ScCuOS [R-3m] by r²SCAN -> a 3.627 Å, c lattice constant 28.66 Å, crystallographic density Dx 4.778 g/cm3, mean NN distance 2.201 Å
Co2 Cu1 Nb3 [P3̄m1, No. 164] by PET-OMat-S (machine-learned potential) -> elastic stiffness coefficient c44 12.50 GPa, Hill-averaged Poisson ratio 0.410, longitudinal wave velocity of the polycrystalline aggregate 5.027 km/s, polycrystalline shear wave velocity 1.959 km/s, elastic Debye temperature θD 270.6 K
La1 Li1 S1 Se2 Sr1 [Cmcm, No. 63] by HSE06 -> theoretical electronic band gap 2.62 eV
La2GdAl3Te6 [P1] by r²SCAN -> theoretical electronic band gap 0.43 eV
As1 In6 P3 Sb2 [P3m1, No. 156] by GAM -> formation enthalpy -0.01 eV per atom
Al1 Ga6 O12 Sc1 [R3̄, No. 148] by GFN1-xTB (tight binding) -> volume per atom 10.6 Å³ per atom
antiperovskite Mg₃NAs by GAM -> volume per atom 15.6 Å³ per atom
ScPO4 [P2/c] by vdW-DF3-opt1 -> theoretical minimum direct band gap 3.826 eV
C4 Hf1 Mo1 Si2 [P3m1, No. 156] by PBEsol -> DOS within ~0.2 eV of EF 0.296 states/eV per atom, elastic stiffness coefficient c11 305.9 GPa, elastic stiffness coefficient c12 115.8 GPa, elastic stiffness coefficient c13 134.7 GPa, elastic stiffness coefficient c33 393.8 GPa, elastic stiffness coefficient c44 -14.76 GPa
Co1 Sc1 Si1 [P4/nmm, No. 129] by r²SCAN -> elastic stiffness coefficient c33 186.4 GPa, elastic stiffness coefficient c44 70.57 GPa, Hill-averaged Poisson ratio 0.234, longitudinal wave velocity of the polycrystalline aggregate 6.989 km/s, polycrystalline shear wave velocity 4.117 km/s, elastic Debye temperature θD 550.0 K
Al2 Ba1 C2 [P3̄m1, No. 164] by r2SCAN+SOC -> DOS within ~0.2 eV of EF 0.169 states/eV per atom
RuSi2 [P4/mmm] by SevenNet-l3i5 (machine-learned potential) -> lowest zone-centre optic mode frequency (negative when imaginary) 153.7 cm-1